LiBi3O8 (space group C2/m) | r²SCAN | volumetric mass density: 7.608 g/cc | avg. NN distance rNN: 2.031 Å | unit-cell parameter a: 9.570 Å | cell length b: 5.547 Å | unit-cell parameter c: 6.266 Å | β (conventional cell): 91.24 degrees
ZrCuAl (space group Imma) | r²SCAN | volumetric mass density: 6.193 g/cc | avg. NN distance rNN: 2.714 Å | unit-cell parameter a: 5.161 Å | cell length b: 5.244 Å | unit-cell parameter c: 7.203 Å | average of the 16 shortest interatomic distances from the Zr site: 3.063 Å
UZnGa (space group P63/mmc) | GGA-PBEsol | volumetric mass density: 11.73 g/cc | avg. NN distance rNN: 2.730 Å | unit-cell parameter a: 4.650 Å | unit-cell parameter c: 5.643 Å | average of the 11 shortest interatomic distances from the Zn site: 2.899 Å
MnFe2PtCo2 (space group Cmmm) | GGA-PBEsol | volumetric mass density: 10.92 g/cc | avg. NN distance rNN: 2.438 Å | unit-cell parameter a: 4.048 Å | cell length b: 12.07 Å | unit-cell parameter c: 2.984 Å | average of the 12 shortest interatomic distances from the Co site: 2.608 Å